When a (110) slab of TiMnRhGe [F-43m, No. 216] (10.5 Å thick layer) is calculated with GGA-PBEsol, the WF is 4.5 eV.